With transition-state theory on r2SCAN+rVV10, we obtain for an isolated Ru adatom on Cu(111) under 3% biaxial tensile strain (remark: not checked against measurements; only a scale, as the barrier is under 3 kT) a jump rate per path along the easiest diffusion direction at 25 °C of 6.4e+11 s⁻¹, a jump rate per path along the easiest diffusion direction at 100 °C of 7.9e+11 s⁻¹, a jump rate per path along the easiest diffusion direction at 250 °C of 1e+12 s⁻¹ and a jump rate per path along the easiest diffusion direction at 400 °C of 1.2e+12 s⁻¹.

Calculations on a single Co adatom on Co(0001) with Au in a quarter of its top layer with transition-state theory on r2SCAN+rVV10 with RPBE's prefactor (remark: not checked against measurements; the added element's arrangement is assumed) yield a jump rate per path along the easiest diffusion direction at 25 °C of 2400 s⁻¹, a jump rate per path along the easiest diffusion direction at 100 °C of 180000 s⁻¹, a jump rate per path along the easiest diffusion direction at 250 °C of 2.3e+07 s⁻¹ and a jump rate per path along the easiest diffusion direction at 400 °C of 3.5e+08 s⁻¹.

Calculations on a single Cu adatom on the Cu/Ta(110) surface alloy with 25% Cu in the top layer with transition-state theory on PBEsol with r2SCAN+rVV10's prefactor (remark: not checked against measurements; the added element's arrangement is assumed) yield a jump rate per path along the easiest diffusion direction at 25 °C of 2900 s⁻¹, a jump rate per path along the easiest diffusion direction at 100 °C of 180000 s⁻¹, a jump rate per path along the easiest diffusion direction at 250 °C of 2.1e+07 s⁻¹ and a jump rate per path along the easiest diffusion direction at 400 °C of 2.8e+08 s⁻¹.

With transition-state theory on r2SCAN+rVV10 with PBEsol's prefactor, we obtain for a single Ru adatom on two layers of pseudomorphic Rh on Ir(111) (remark: not checked against measurements; the program warned about an electronic state; functionals disagree on its spin; the slab's magnetism may be an artefact; the added element's arrangement is assumed) a jump rate per path along the easiest diffusion direction at 25 °C of 9.8e+08 s⁻¹, a jump rate per path along the easiest diffusion direction at 100 °C of 5.3e+09 s⁻¹, a jump rate per path along the easiest diffusion direction at 250 °C of 3.6e+10 s⁻¹ and a jump rate per path along the easiest diffusion direction at 400 °C of 1e+11 s⁻¹.

Calculations on a single adatom of Cu on the Mo(110) substrate capped with one pseudomorphic Nb layer with transition-state theory on r2SCAN+rVV10 (remark: not checked against measurements; the added element's arrangement is assumed) yield a jump rate per path along the easiest diffusion direction at 25 °C of 7e+07 s⁻¹, a jump rate per path along the easiest diffusion direction at 100 °C of 5e+08 s⁻¹, a jump rate per path along the easiest diffusion direction at 250 °C of 4.7e+09 s⁻¹ and a jump rate per path along the easiest diffusion direction at 400 °C of 1.6e+10 s⁻¹.

With transition-state theory on rev-vdW-DF2 with r2SCAN+rVV10's prefactor, we obtain for one Ir adatom on Si(111):Cl (one Cl on each surface Si) (remark: the same calculation in r2SCAN+rVV10 missed its lab check on barriers; it lies within the top layers, so is no ordinary adatom; the saddle lies beneath the surface) a jump rate per path along the easiest diffusion direction at 25 °C of 5.5e+06 s⁻¹, a jump rate per path along the easiest diffusion direction at 100 °C of 7.3e+07 s⁻¹, a jump rate per path along the easiest diffusion direction at 250 °C of 1.4e+09 s⁻¹ and a jump rate per path along the easiest diffusion direction at 400 °C of 7.2e+09 s⁻¹.

Calculations on a single Al adatom on Al(111) with Ge in a quarter of its top layer with transition-state theory on r2SCAN+rVV10 (remark: not checked against measurements; the added element's arrangement is assumed) yield a jump rate per path along the easiest diffusion direction at 25 °C of 1.1e+11 s⁻¹.

With transition-state theory on rev-vdW-DF2 with r2SCAN+rVV10's prefactor, we obtain for a Cu adatom on bare GaN(10-10) (remark: the same calculation in r2SCAN+rVV10 missed its lab check on barriers) a jump rate per path along the easiest diffusion direction at 25 °C of 9800 s⁻¹, a jump rate per path along the easiest diffusion direction at 100 °C of 570000 s⁻¹, a jump rate per path along the easiest diffusion direction at 250 °C of 5.8e+07 s⁻¹ and a jump rate per path along the easiest diffusion direction at 400 °C of 7.5e+08 s⁻¹.

Calculations on an isolated Ru adatom on W(110) under 3% biaxial tensile strain with transition-state theory on PBEsol with r2SCAN+rVV10's prefactor (remark: not checked against measurements) yield a jump rate per path along the easiest diffusion direction at 25 °C of 0.0041 s⁻¹, a jump rate per path along the easiest diffusion direction at 100 °C of 3.4 s⁻¹, a jump rate per path along the easiest diffusion direction at 250 °C of 7500 s⁻¹ and a jump rate per path along the easiest diffusion direction at 400 °C of 530000 s⁻¹.

With transition-state theory on RPBE with PBEsol's prefactor, we obtain for a lone ruthenium adatom on Ru(10-10) (remark: the same calculation in r2SCAN+rVV10 missed its lab check on barriers; functionals disagree on its spin; the slab's magnetism may be an artefact) a jump rate per path along the easiest diffusion direction at 25 °C of 26000 s⁻¹, a jump rate per path along the easiest diffusion direction at 100 °C of 1.3e+06 s⁻¹, a jump rate per path along the easiest diffusion direction at 250 °C of 1.2e+08 s⁻¹ and a jump rate per path along the easiest diffusion direction at 400 °C of 1.4e+09 s⁻¹.

With transition-state theory on r2SCAN+rVV10 with PBEsol's prefactor, we obtain for an individual iridium atom adsorbed on the (111) surface of rhodium under an equibiaxial compressive strain of 1.5% (remark: not checked against measurements; functionals disagree on its spin; the slab's magnetism may be an artefact; only a scale, as the barrier is under 3 kT) a jump rate per path along the easiest diffusion direction at 400 °C of 9.9e+10 s⁻¹.

Calculations on a single W adatom on bare β-Mo2N(001) with transition-state theory on rev-vdW-DF2 (remark: the same calculation in r2SCAN+rVV10 missed its lab check on barriers; the adatom is metastable, as it's lower once it enters or rearranges the surface) yield a jump rate per path along the easiest diffusion direction at 25 °C of 3.3e-07 s⁻¹, a jump rate per path along the easiest diffusion direction at 100 °C of 0.0019 s⁻¹, a jump rate per path along the easiest diffusion direction at 250 °C of 39 s⁻¹ and a jump rate per path along the easiest diffusion direction at 400 °C of 9500 s⁻¹.